An isolated sheet of monoclinic NiS₂ (P2₁/c) (2 layers) was studied in HISS, where its E_vac − E_CBM equals 3.81 eV.
Li_Pt in L12 AgPt₃ (1 in 24) was studied in optB88-vdW (remark: doubtful: it includes the strain energy of another functional's geometry), where its substitutional energy equals -1.04 eV.
Within MS0, PtPdIn (C2/m) is found to have an electronic density of states near the Fermi level (within about 0.2 eV) of 0.339 states/eV per atom.
Nb substituting for Ti in Ti2CAs (R-3m) (1 in 14) was studied in MACE-MPA-0 (machine-learned potential), where its substitutional energy equals 0.60 eV.
Within N12, Nb_Sc in cubic BIr₆Sc₂ (Fm-3m) (1 in 8) is found to have a substitutional energy of 0.13 eV.
Within DFT-HSE06, the (001) surface plane of orthorhombic CoSiZr (Pnma) (14.1 Å film) is found to have a work function φ of 3.29 eV.
monoclinic Au₅Nb (P2/m) was studied in HISS, where its calculated E_g equals 0.00 eV.
Within DFT-PBEsol, Ni_Co⁰ (site 1 of 2) in monoclinic Co₃CuNi₄ (P2/m) (32-atom cell) is found to have an electronic density of states near the Fermi level (within about 0.4 eV) of 1.276 states/eV per atom, a spin polarisation in the vicinity of the Fermi level of -63.88 %, a M_tot per cell of 27.37 Bohr magnetons and a largest local spin magnetic moment μ_spin of 1.671 Bohr magnetons.